{"compound": "Si₅₂N₅₆H₁₆ model of Si-rich a-SiN:H with 13% hydrogen content", "system": "reaction Si-H + HCl → Si-Cl + H2 of one molecule with one Si-H bond, at one 1.5 Å bond picked for a low transition state and for a low product, with the attacked Si bonded to 1 H, 2 N and 1 Si, and the leaving H to 1 Si, with the molecule beside it, before it reacts", "method": "r²SCAN+rVV10", "remark": "the glass is a bond-switching model", "distance from the attacked Si to the leaving H [Å]": 1.53, "distance from the attacked Si to the molecule's Cl [Å]": 3.75, "distance from the molecule's Cl to the transferred H [Å]": 1.34, "distance from the leaving H to the transferred H [Å]": 1.27}